First-principles data

Formula; Space group; System; Method; Remark; Result; experimental value
indium mononitride; -; -; PBEsol on HSE06 bands + SOC; -; "μ_h (⊥ c, 300 K) 57.31 cm2/V·s; μ_h along c at room temperature 48.27 cm2/V·s; longitudinal hole mobility μ_h (along the stress, T = 300 K) 57.31 cm2/V·s; average hole mobility perpendicular to the stress at room temperature 52.79 cm2/V·s"; hole mobility = 30 cm²/(V s) (wurtzite, 300 K)
AlGeIn₃O₈; Cm; in the AlGa₃GeO₈ lattice; PBEsol; without LO-TO splitting; maximum zone-center phonon frequency (no LO-TO splitting) 870 1/cm; -
Ba₄OS₃; C2/m; in the Ra₄S₃O lattice; DD-PBE0; -; calculated direct gap E_g,dir 3.812 eV; -
Sr2PtAl; R3m; +1% uniaxial strain along [11-20]; r²SCAN; -; softest optical mode frequency at q = 0 (negative if unstable) 67.29 1/cm; -